{"compound": "reaction Ru(EtCp)2* → Ru(cyclo[C(CH2CH3)CCHCHCH])(EtCp)* + H* on Ru(10-15) precovered with 5.9 CO per nm²", "system": "periodic surface cell of 1.69 square nanometres", "method": "harmonic transition-state theory on rev-vdW-DF2", "remark": "this method missed its lab check on clean surfaces' barriers; an adsorbate's ring lies on the surface, and has nearly left its metal; the barrier may be too low, as DFT didn't follow the whole path; may be too fast, as any rise to the separated fragments isn't counted", "log10 of the forward rate constant in s⁻¹ at 200 °C": 11.8, "log10 of the forward rate constant in s⁻¹ at 300 °C": 12.0, "log10 of the forward rate constant in s⁻¹ at 400 °C": 12.2}
{"compound": "H-transfer step from adsorbed CH2CH to the Rh(100) surface, CH2CH* → C2H2* + H*", "method": "harmonic transition-state theory on optB88-vdW//rev-vdW-DF2", "remark": "the same calculation in rev-vdW-DF2 missed its lab check on barriers", "log10 of the forward rate constant in s⁻¹ at 200 °C": 12.4, "log10 of the forward rate constant in s⁻¹ at 300 °C": 12.6, "log10 of the forward rate constant in s⁻¹ at 400 °C": 12.7, "log10 of the backward rate constant in site⁻¹ s⁻¹ at 300 °C and unit coverages": 6.5}